crystal, space group, system, functional, remark, result, measured
monoclinic Ca1 Mo1 N3, No. 12, -, r2SCAN, -, enthalpy of formation -0.8 eV/atom, -
cubic Ba2 Hf1 Ir1 O6, No. 225, -, r2SCAN, -, magnetic moment per atom 0.1 μ_B/atom, -
orthorhombic Ba1 Mg2 N4 U1, No. 42, (110) surface, r2SCAN, -, surface energy σ 0.7 J m⁻², -
Mg2HgZnS4, I-42m, -, r²SCAN+rVV10, -, cell volume per atom 22 Å^3/atom, -
orthorhombic Cu1 Ge1 P1 S1, No. 29, -, "r²SCAN+rVV10 with independent particles and HSE06's gap, where absorption reaches 1 per μm", "by direct transitions alone, 0.55 eV above the indirect gap", threshold energy hν for an absorption coefficient of 1 per micron 1.81 eV, -
tetragonal Pd1 Se1, No. 131, -, HSE06, -, calculated band gap 0.1 eV, Pd1 Se1 (P42/m): band gap 0.2 eV (thermal gap)
Ga2Te5, I4/m, -, Boltzmann equation in r²SCAN+rVV10, -, "highest-to-lowest directional ratio of lattice thermal conductivity κ_l at room temperature obtained by solving the BTE with r2SCAN force constants 1.68; lowest principal lattice thermal conductivity at room temperature from the phonon Boltzmann equation with r2SCAN force constants 2.54 W m⁻¹ K⁻¹; r2SCAN+vdW average phonon linewidth-to-frequency ratio at room temperature 1.2 %; κ_l,avg (300 K, phonon BTE, r2SCAN) 3.12 W m⁻¹ K⁻¹", -
tetragonal Be1 Te2 Zn1, No. 122, -, "HSEsol, of the electrons alone, at long wavelengths", -, birefringence Δn 0.027; refractive index n 2.686, -